Computed values

According to GGA-PBEsol, FeRhCoSi (F-43m) (-2% uniaxial strain along [001]) has a net spin moment of 1.2 Bohr magnetons per atom.

According to GGA-PBEsol, VMoSSe3 (P3m1, trigonal) (using the TaMoSSe3 cell parameters) has a net spin moment of 0.1 Bohr magnetons per atom.

According to GGA-PBEsol, BaMnZnF<sub>6</sub> (No. 149) has a net spin moment of 0.6 Bohr magnetons per atom.

At the r2SCAN meta-GGA level, corundum-type Mn2O3 (R-3c) shows a net spin moment of 1.6 Bohr magnetons per atom.

At the HSE06 hybrid DFT level, AcCuSeO6 (P312) (remark: doubtful: two programs disagree under PBEsol) shows a net spin moment of 0.2 Bohr magnetons per atom.

At the r2SCAN+SOC level, MnAgZnIn (No. 99) (uniaxially strained by -2.25% along [110]) shows a net spin moment of 0.9 Bohr magnetons per atom.

At the PBEsol+SOC level, MnFeZnAl<sub>3</sub> (No. 139) (at the lattice parameters of MnFeAgAl<sub>3</sub>) shows a net spin moment of 0.4 Bohr magnetons per atom.

According to GGA-PBEsol, CoPd<sub>5</sub> (No. 65) has a net spin moment of 0.6 Bohr magnetons per atom.